Calculated properties

At the rev-vdW-DF2 level, an ordered monolayer of the thiol C7H8S (R-SH → RS* + ½ H2, R = benzyl) on clean aluminum (111) surface (Γ = 4.15 molecules nm⁻², 2/cell) (remark: not checked against measurements) shows a work function Φ of the uncoated substrate of 4.23 eV.
According to optB88-vdW on rev-vdW-DF2 geometries, an ordered monolayer of the phosphonic acid C10H6F17O3P (R-PO(OH)2 → RPO3* + H2, R = 1H,1H,2H,2H-perfluorodecyl) on clean tantalum (110) surface (Γ = 2.61 molecules nm⁻², 1/cell) (remark: not checked against measurements; noisy by about 0.05 eV) has a work function Φ of the uncoated substrate of 4.99 eV.